Calculated properties

| Compound | Space group | Case | measured | Functional | Remark | Result |
|---|---|---|---|---|---|---|
| gallium monoarsenide | P4_2/mnm | (100) surface plane, film thickness 6.9 Å | GaAs (F-43m): ionisation energy 5.4 eV (single crystal, (100) face, 298 K, photoemission yield spectroscopy) | r²SCAN | - | ionization potential 5.30 eV |
| Au3Sn2Ge2 | C2/m | (001) surface plane, film thickness 12.5 Å | - | r²SCAN+SOC | doubtful: it includes the strain energy of another functional's geometry | surface energy 0.81 J/m2 |
| Sc5FeZn4 | P4/mmm | (110) surface, 9.1 Å film | - | SevenNet-l3i5 (machine-learned potential) | - | surface energy 0.80 J/m2 |
| Ca3SiO | Imma | Ta replacing Ca (Ta(Ca)) (10-fold site), sublattice concentration 1/18 | - | GGA-PBEsol | - | net spin moment of the cell 1.075 μB; largest spin moment on one atom 0.351 μB |
| ScZnCrO4 | Imma | neutral antisite Sc on the Zn sublattice (Sc(Zn)), periodic cell with 28 atoms | - | GGA-PBEsol | doubtful | net spin moment of the cell 0.001 μB; largest spin moment on one atom 2.549 μB |
| CaAuAs | P-6m2 | (11-20) surface plane, film thickness 6.5 Å | - | rev-vdW-DF2 | doubtful | work function 3.98 eV |
| tetragonal platinous sulfide | - | Nb replacing Pt (Nb(Pt)), sublattice concentration 1/16 | undoped PtS (tetragonal, B17, P42/mmc): optical gap 0.8 eV (polycrystal) | RS-DDH | doubtful: the moment doesn't fit the electron count, so bands are partly filled on this k-mesh | calculated widest gap near the Fermi level 0.249 eV; calculated gap between filled and empty levels 0.000 eV; net spin moment of the cell 1.997 μB; largest spin moment on one atom 1.163 μB |
| Ca3SnSe4 | P4/mmm | (110) surface plane, film thickness 11.8 Å | - | HSE03 | - | calculated band gap 1.83 eV |
| LaYAl2 | P4/mmm | In replacing Al (In(Al)), sublattice concentration 1/16 | - | PET-OMat-S (machine-learned potential) | - | substitution energy -0.18 eV |
| Rh4Ni | C2/m | - | - | GGA-PBEsol | - | bulk modulus 279 GPa |
| Sn3AsTe2 | C2/m | - | - | PET-OMat-S (machine-learned potential) | - | formation energy -0.20 eV/atom |
| Ti4TaRu3Cu2 | Cm | neutral Cu-on-Ru antisite (site 1 of 3), 30-atom cell | - | SG4 | - | density of states within about 0.4 eV of the Fermi level 0.720 states/eV per atom |
| Y6PSe3S2 | C2/m | - | - | GGA-PBEsol | - | lowest optical phonon at the zone centre (negative if imaginary) 95.68 cm⁻¹ |
| Ta5Nb4Ru | P4/mmm | (101) surface plane, film thickness 9.5 Å | - | HSE | - | calculated band gap 0.00 eV |
| GdPt2Si2 | P4/nmm | (100) surface plane, film thickness 8.3 Å | - | GGA-PBEsol | - | surface energy 1.49 J/m2 |
| Ba3Ti2PbO9 | Amm2 | neutral Pb self-interstitial (Pb(i)), 30-atom supercell, elemental reference states | - | r²SCAN | doubtful: the cell, or its vacuum, may be too small for this result | formation energy 8.65 eV |
| β-niobium hemicarbide | P-31m | Mn replacing Nb (Mn(Nb)), sublattice concentration 1/18 | - | r²SCAN | - | density of states within about 0.4 eV of the Fermi level 0.449 states/eV per atom; spin polarisation near the Fermi level 2.92 %; net spin moment of the cell 1.79 μB; largest spin moment on one atom 2.872 μB |
| ScZrZn2 | Fm-3m | - | - | GGA-PBEsol | - | bulk modulus 100 GPa |
| ordered RuCl2.5I0.5 | Amm2 | neutral Cl vacancy (V(Cl)) (site 1 of 3), 32-atom supercell, elemental reference states | - | PET-MAD-S 1.6 (machine-learned potential) | doubtful: it includes the strain energy of another functional's geometry | formation energy 2.61 eV |
| Ta8Rh | I4/mmm | - | - | PET-OMat-S (machine-learned potential) | - | volume 17.7 Å³/atom |
| TaPd2Cu | I4/mmm | neutral Pd vacancy (V(Pd)), 32-atom supercell, elemental reference states | - | GGA-PBEsol | - | formation energy 2.76 eV |
| Fe4CoSi | - | (101) thin film, ca. 11 Å thick, in the ordered crystal's own setting, outermost Fe sites occupied by Os | - | r²SCAN | - | magnetic moment 1.66 μB/atom |
| MoPt3 | P6_3/mmc | - | - | HSE | - | volume 15.0 Å³/atom |
| TiRh6Al5 | Cmmm | - | - | HSE | - | calculated band gap 0.00 eV |
| CuBC4N4 | P-43m | Nb substituting for Cu, 1 in 4 | - | HSE | - | calculated widest gap near the Fermi level 2.167 eV; calculated gap between filled and empty levels 1.608 eV |
| Mg3Y3Ir2Zn | P31m | La substituting for Y, 1 in 9 | - | HSE | - | substitution energy 0.15 eV |
| CoAl3 | P-3m1 | - | - | SevenNet-l3i5 (machine-learned potential) | - | elastic constant C44 24.60 GPa; Poisson's ratio (Hill average) 0.386; longitudinal speed of sound in a polycrystal 5.995 km/s; transverse speed of sound in a polycrystal 2.587 km/s; elastic Debye temperature 357.5 K |
| La3Fe2B2N3 | I4/mmm | (100) surface plane, film thickness 3.6 Å | - | r²SCAN+rVV10 | - | surface energy 1.55 J/m2 |
| CePtBi | F-43m | - | - | r²SCAN | - | magnetic moment 0.33 μB/atom |
| iron difluoride | Pbcn | (010) surface plane, film thickness 11.5 Å | - | GGA-PBEsol | not the ground state | surface energy 0.68 J/m2 |
| V4AgS8 | I-4m2 | (001) surface plane, film thickness 14.4 Å | - | MACE-MPA-0 (machine-learned potential) | - | surface energy 0.13 J/m2 |
| Hf3Fe2In | P4/mmm | neutral In vacancy (V(In)), periodic cell with 24 atoms | - | r²SCAN | - | density of states within about 0.4 eV of the Fermi level 0.636 states/eV per atom |